First-principles data

r2SCAN+D4 gives laitakarite (Bi4Se2S) a G of 17 GPa and a modulus of elasticity of 44 GPa.
DFT (PBEsol) predicts that Ta4MoC4 (tantalum molybdenum carbide) (I4/m) has a G of 199 GPa and a modulus of elasticity of 490 GPa.
r2SCAN meta-GGA predicts that Y2Ir3Ge5 (yttrium iridium germanide) (Ibam) has a G of 57 GPa and a modulus of elasticity of 152 GPa.
r2SCAN+rVV10 predicts that Li5SbO5 (C2/m) has a G of 73 GPa and a modulus of elasticity of 178 GPa.
r2SCAN+rVV10 gives Lu2MgTe4 (Fd-3m) a G of 16 GPa and a modulus of elasticity of 43 GPa.
r2SCAN meta-GGA predicts that ScInO3 (R-3) has a G of 77 GPa and a modulus of elasticity of 204 GPa.
r2SCAN+rVV10 predicts that Ag2HgSe2 (silver mercury selenide) (C2/m) has a G of 11 GPa and a modulus of elasticity of 30 GPa.
DFT (PBEsol) gives LaIr5 intermetallic (P6/mmm) a G of 93 GPa and a modulus of elasticity of 248 GPa.
r2SCAN+U predicts that MgFeTi(PO4)3 (R3c) has a G of 65 GPa and a modulus of elasticity of 168 GPa.
DFT (PBEsol) gives body-centered cubic V a G of 37 GPa and a modulus of elasticity of 104 GPa. Experiment gives V (Im-3m) a shear modulus of 48.3 GPa and a Young's modulus of 131 GPa (bcc, average).
r2SCAN meta-GGA predicts that SmPd2Si (Pnma) has a G of 46 GPa and a modulus of elasticity of 124 GPa.
r2SCAN+rVV10 gives Ag2CdGeTe2Se2 (C2) a G of 13 GPa and a modulus of elasticity of 36 GPa.
r2SCAN+rVV10 gives WGa15Si8Te8 (C2) a G of 32 GPa and a modulus of elasticity of 81 GPa.
DFT (PBEsol) gives SrRu2As2 (strontium ruthenium arsenide) (I4/mmm) a G of 48 GPa and a modulus of elasticity of 120 GPa.
r2SCAN meta-GGA predicts that half-Heusler CuCdSb has a G of 28 GPa and a modulus of elasticity of 74 GPa.
r2SCAN meta-GGA predicts that Y3RuCu2 (P4/mmm) has a G of 41 GPa and a modulus of elasticity of 106 GPa.
r2SCAN+rVV10 gives CaGeSe2 (Pnma) a G of 14 GPa and a modulus of elasticity of 36 GPa.
r2SCAN meta-GGA gives CaMg3 intermetallic (Fm-3m) a G of 19 GPa and a modulus of elasticity of 48 GPa.
r2SCAN meta-GGA predicts that Sc5As4S (Immm) has a G of 65 GPa and a modulus of elasticity of 159 GPa.
r2SCAN meta-GGA gives CaPd2Zn9 (I41/amd) a G of 21 GPa and a modulus of elasticity of 59 GPa.
r2SCAN+U predicts that Ca3BeCo16O32 (calcium beryllium cobalt oxide) (P1) has a G of 62 GPa and a modulus of elasticity of 156 GPa.
r2SCAN+rVV10 gives Cu8Si (copper silicide) (Cmcm) a G of 59 GPa and a modulus of elasticity of 160 GPa.
r2SCAN meta-GGA gives Rb2Ir3O8 (R-3m) a G of 32 GPa and a modulus of elasticity of 84 GPa.
r2SCAN meta-GGA gives Zr5C3As2 (R-3m) a G of 114 GPa and a modulus of elasticity of 283 GPa.